Calculated properties

Calculations on an unsupported 8-cation-layer (011) slab cleaved from ferroelectric o-Hf0.5Zr0.5O2 (Pca21) (polar along c, Hf and Zr ordered in alternate layers, positive face with 4 adsorbed H2O minus 1 H⁺, negative face with 4 adsorbed H2O plus 1 H⁺, all per 37 Å²) with r2SCAN+rVV10 (remark: not checked against measurements) yield a surface stress along the 5.25 Å cell edge (tensile positive) of -0.92 N/m, a transverse surface stress (90° to the 5.25 Å cell axis, tensile > 0) of 0.76 N/m and a shear surface stress along the 5.25 Å cell edge (absolute value) of 0.08 N/m.
Calculations on a free-standing (110) film of 8 cation layers cut from monoclinic (P21/c) HfO2 (with 1 × (O replaced by 2 F) on each face per 38 Å² cell) with r2SCAN+rVV10 (remark: not checked against measurements) yield a surface stress along the 5.25 Å cell edge (tensile positive) of -0.69 N/m, a transverse surface stress (90° to the 5.25 Å cell axis, tensile > 0) of 0.99 N/m and a shear surface stress along the 5.25 Å cell edge (absolute value) of 0.34 N/m.